Calculated properties

the first transition state in the aqueous cleavage of the Ge-O bond of Ge(OH)3-OGe(OH)3 (a cluster model of GeO2) by acid hydrolysis with H3O⁺, 1 further explicit water, etchant at 1 mol/L, associative path; at this point: Ge-O forms; B3LYP-D4/C-PCM; interatomic distance r(Ge-O) for the bond to the departing group: 1.780 Å; magnitude of the imaginary wavenumber: 69 cm-1; Ge···O distance for the bond being formed: 2.718 Å; angle between the forming bond and the leaving-group bond: 173 degrees
intermediate in the aqueous cleavage of the Ge-O bond of Ge(OH)3-OSiH3 (a cluster model of SiGe's oxide) by OH⁻, 1 further explicit water, etchant at 1 mol/L, associative path; at this point: adduct; B3LYP-D4/C-PCM; interatomic distance r(Ge-O) for the bond to the departing group: 1.932 Å
first transition state in the aqueous cleavage of the Ge-O bond of GeF3-OSi(OH)3 (a cluster model of a silicate of Ge) by water, 3 further explicit waters, in pure water, associative path; at this point: Ge-O forms; B3LYP-D4/C-PCM; interatomic distance r(Ge-O) for the bond to the departing group: 1.711 Å; magnitude of the imaginary wavenumber: 58 cm-1; Ge···O distance for the bond being formed: 3.352 Å; angle between the forming bond and the leaving-group bond: 77 degrees
second intermediate in the aqueous cleavage of the Ge-O bond of GeF3-OSiH3 (a cluster model of SiGe's oxide) by acid hydrolysis with H3O⁺, 3 further explicit waters, etchant at 1 mol/L, associative path; at this point: adduct; B3LYP-D4/C-PCM; interatomic distance r(Ge-O) for the bond to the departing group: 1.842 Å
first transition state in the aqueous cleavage of the Ge-O bond of Ge(OH)F2-OSiH3 (a cluster model of SiGe's oxide) by HCl, 3 further explicit waters, etchant at 1 mol/L, its parts already together, associative path; at this point: Ge-Cl forms; B3LYP-D4/C-PCM; interatomic distance r(Ge-O) for the bond to the departing group: 1.750 Å; magnitude of the imaginary wavenumber: 30 cm-1; Ge···Cl distance for the bond being formed: 3.522 Å; angle between the forming bond and the leaving-group bond: 81 degrees